Calculated properties

NaLi3PbO4 (P-1) / AM05 / effective mass of electrons 0.38 m_e
defect chalcopyrite ZnGa2S4, chlorine-on-sulfur substitution (Cl_S), site fraction 1/20 / MACE-MPA-0 (machine-learned potential) / energy of substitution -0.17 eV
Ge5Si (P21), neutral antisite germanium on the silicon sublattice (Ge_Si), 24-atom simulation cell / DFT (PBEsol) / mean radial shift ⟨Δr⟩ of the defect's first neighbours (negative if inward) 0.036 Å / maximum host-atom displacement 0.038 Å
CuAl3 (R-3m) / DFT (PBE) (remark: doubtful) / mean density of states in a window of roughly ±0.2 eV centred on EF 0.416 states/eV per atom / Fermi-surface average of vF 8.804 10⁵ m/s